First-principles data

Ce3Ga3Ge2O10S3 [P-62c] by r2SCANh -> calculated smallest valence-to-conduction band separation at the same k-point 2.40 eV
BaHgS2 [Pmc21] by r2SCAN, corrected for spin-orbit coupling -> calculated smallest valence-to-conduction band separation at the same k-point 1.50 eV